formula & space group & system & theory & remark & result \\
\hline
cubic YbB$_{12}$ (001) & Fm$\bar{3}$m, #225 & 3.7 Å film & PBEsol & - & specific surface energy 3.82 J m⁻² \\
In6GaAs2Sb5 & Cm & neutral Sb-on-As antisite (next to 1 Ga and 3 In), 42-atom cell, from the pure elements & HSE06 & doubtful: it includes the strain energy of another functional's geometry & E$_{form}$ 0.20 eV \\
tetragonal Zr$_3$Co$_2$Au & P4/mmm, #123 & - & r2SCAN & - & electronic DOS in a window of about ±0.4 eV centered on the Fermi energy 0.692 states/eV per atom; DOS spin polarization near E$_F$ 31.89 %; largest atomic spin magnetic moment 1.371 μ_B \\
La2BiO2 & I4/mmm & Hf substituting for Bi, 20% Hf & r2SCAN+SOC & - & electronic DOS in a window of about ±0.4 eV centered on the Fermi energy 0.227 states/eV per atom \\
rhombohedral InAlSe$_3$ & R3m, #160 & - & rVV10 & - & directionally averaged hole effective mass (harmonic mean) 0.715 m0; VRH shear modulus G 16.12 GPa; Young's modulus (Voigt–Reuss–Hill average) 42.02 GPa; C11 84.93 GPa; C12 29.38 GPa \\
tetragonal W$_2$Rh$_3$Zn (110) & P4/mmm, #123 & 7.8 Å film & r2SCAN+SOC & doubtful: it includes the strain energy of another functional's geometry & specific surface energy 2.83 J m⁻² \\
orthorhombic BeZn$_4$Se$_3$Te$_2$ & Imm2, #44 & substitutional Li impurity at the Zn site (LiZn) (site 2 of 4), 1 in 12 & PBEsol & doubtful & net magnetic moment of the simulation cell (spin only) 0.130 μ_B; largest atomic spin magnetic moment 0.019 μ_B \\
tetragonal CaZn$_2$Sn$_2$ & P4/nmm, #129 & - & r2SCAN & - & electronic DOS in a window of about ±0.4 eV centered on the Fermi energy 0.207 states/eV per atom \\